Calculated properties

Task: estimate the LDA result for Hf3InN4 (Pm-3m).
Answer: cell volume per atom 11.5 Å³ per atom

Q: What does PBEsol give for CaCoF4 (Cmmm)?
A: The min. optical phonon freq. at Γ (imag. as negative) is 39.34 1/cm.

Q: What does LDA give for Ti4CN3 (C2/m) (biaxial ε∥ = -1.2%, (001) plane)?
A: The density of states N(E) averaged over approximately EF ± 0.2 eV is 0.357 states/eV per atom.

Q: What does GFN1-xTB (tight binding) give for Si2CGe (P3m1) (+1.6% uniaxial strain along [11-20])?
A: The density of states N(E) averaged over approximately EF ± 0.2 eV is 0.060 states/eV per atom, the energy difference ΔE with respect to the unstrained lattice is 1.937 meV atom⁻¹ and the stress along the uniaxial loading direction (positive for tension) is 2.410 GPa.

Task: estimate the PBEsol result for InAsS2 (P-6m2) (at the lattice parameters of InSbS2).
Answer: mean nearest-neighbour (NN) spacing 2.673 Å and ⟨dNN⟩ (As site, 6-fold coordination) 2.625 Å

Task: estimate the PBE result for Ba2ZrSi2O8 (P4bm) (biaxial ε∥ = -1.5%, (001) plane).
Answer: energy difference ΔE with respect to the unstrained lattice 4.444 meV atom⁻¹ and ⟨σ∥⟩ (tension positive) -2.934 GPa

Q: What does PBE give for B8 beryllium telluride?
A: The formation enthalpy is 0.17 eV per atom.

Task: estimate the PBE+D3(BJ) result for TiSeS (P-3m1) (uniaxial strain ε = +0.8% along [11-20]).
Answer: density of states N(E) averaged over approximately EF ± 0.2 eV 0.273 states/eV per atom, energy difference ΔE with respect to the unstrained lattice 0.438 meV atom⁻¹ and stress along the uniaxial loading direction (positive for tension) 1.007 GPa

Q: What does r2SCAN give for FeScO3 (R32)?
A: The cell volume per atom is 10.9 Å³ per atom.

Task: estimate the PBEsol result for tetragonal strontium tungstate (under 2.5 GPa) (remark: doubtful).
Answer: me* 3.03 mₑ

Task: estimate the r²SCAN+D3(BJ) result for wurtzite aluminum antimonide (P63mc) (uniaxially strained by -2.25% along [0001], zero transverse strain).
Answer: energy difference ΔE with respect to the unstrained lattice 6.202 meV atom⁻¹ and stress along the uniaxial loading direction (positive for tension) -2.889 GPa

Task: estimate the PET-OMat-S (machine-learned potential) result for HfVO4 (Pmn21).
Answer: cell volume per atom 13.0 Å³ per atom

Task: estimate the MACE-MPA-0 (machine-learned potential) result for In3O4 (Fd-3m).
Answer: cell volume per atom 14.9 Å³ per atom

Task: estimate the EAM (force field) result for WMo (R3) (-3.6% biaxial strain in the (10-10) plane).
Answer: cell volume per atom 15.9 Å³ per atom

Q: What does r2SCAN give for BST50 (Fm-3m) (biaxial ε∥ = +1%, (001) plane)?
A: The cell volume per atom is 12.6 Å³ per atom.

Q: What does PBE give for LaSbO3 (P21/m)?
A: The ⟨dNN⟩ (Sb site, 3-fold coordination) is 2.044 Å.

Task: estimate the Stillinger-Weber (force field) result for ordered Cd0.75Zn0.25Se (P21).
Answer: cell volume per atom 26.4 Å³ per atom

Experimentally, Ta2O5 (phase not stated) has a formation enthalpy of -2099.6 kJ/mol.
Task: estimate the SCAN result for B-tantalum pentoxide (C2/c) (remark: doubtful: it includes the strain energy of another functional's geometry).
Answer: formation enthalpy -3.10 eV per atom

Task: estimate the PET-MAD-S 1.6 (machine-learned potential) result for NbVSiGe (Pmmm).
Answer: bulk modulus B 151 GPa

Task: estimate the LDA result for ordered Sn0.5Ge0.5N (Ima2) ((001) in-plane biaxial strain of -2.25%, no out-of-plane cell relaxation).
Answer: theoretical Eg (direct) 1.470 eV

Task: estimate the revPBE result for MnPdAgIn (F-43m).
Answer: total density of states (TDOS) at EF 0.433 states/eV per atom, avg. Fermi velocity vF 7.669 10⁵ m/s, spin polarization near the Fermi level -22.62 % and maximum site-projected spin moment 4.261 μ_B

Q: What does PBEsol give for NbW (R-3m)?
A: The formation enthalpy is 0.37 eV per atom.

Q: What does PET-MAD-S 1.6 (machine-learned potential) give for CuPt-ordered GaP0.5As0.5 (at the lattice parameters of Al2PAs)?
A: The elastic stiffness constant C44 is 38.90 GPa, the νH is 0.229, the vL (polycrystal) is 5.176 km s⁻¹, the transverse sound velocity vt of the polycrystalline aggregate is 3.068 km s⁻¹ and the elastic Debye temperature θD is 362.8 K.

Task: estimate the PBE result for NaCuSc2Te4 (P4/mmm).
Answer: density of states N(E) averaged over approximately EF ± 0.2 eV 0.281 states/eV per atom, G_VRH 25.58 GPa, modulus of elasticity (Hill average) 66.00 GPa, elastic stiffness constant C11 102.2 GPa, elastic stiffness constant C12 20.04 GPa and elastic stiffness constant C13 28.81 GPa

Task: estimate the vdW-DF-cx result for HfMgZn4 (Pmma).
Answer: density of states N(E) averaged over approximately EF ± 0.4 eV 0.492 states/eV per atom

Q: What does EAM (force field) give for Fe8Co7Pd (P4/mmm)?
A: The cell volume per atom is 11.6 Å³ per atom.

In the lab, Tl3AsS3 (R3m) shows a = 9.571, c = 6.989 Å (ellisite, hexagonal axes, X-ray diffraction) and a density of 7.1 g/cm³ (ellisite, synthetic).
Task: estimate the PBEsol result for Tl3AsS3 (R3m).
Answer: lattice parameter along the a axis 9.446 Å, lattice parameter c 6.975 Å, volumetric mass density 7.248 g/cc, mean nearest-neighbour (NN) spacing 2.586 Å, min. As–1NN distance 2.270 Å and d_max from As to its first coordination shell 2.270 Å

Task: estimate the MS2 result for RhPt (P4/mmm) (biaxial ε∥ = +1.6%, (110) plane).
Answer: density of states N(E) averaged over approximately EF ± 0.2 eV 1.627 states/eV per atom, energy difference ΔE with respect to the unstrained lattice 8.210 meV atom⁻¹ and ⟨σ∥⟩ (tension positive) 5.405 GPa

Task: estimate the optB86b-vdW result for hexagonal-diamond Ge (P63/mmc) (-2.4% biaxial strain in the (10-10) plane, other dimensions held).
Answer: theoretical Eg 0.00 eV

Q: What does CHGNet 0.3.0 (machine-learned potential) give for MoP (P-6m2) (-2.25% biaxial strain in the (0001) plane)?
A: The min. optical phonon freq. at Γ (imag. as negative) is 245.1 1/cm.

Q: What does PET-OMat-S (machine-learned potential) give for PtFeCo3Ni3 (P4mm) ((001) in-plane biaxial strain of -1.5%, no out-of-plane cell relaxation)?
A: The energy difference ΔE with respect to the unstrained lattice is 6.870 meV atom⁻¹ and the ⟨σ∥⟩ (tension positive) is -6.397 GPa.

Q: What does PET-OMAD-S (machine-learned potential) give for YGaInN3 (Cm)?
A: The min. optical phonon freq. at Γ (imag. as negative) is 105.4 1/cm.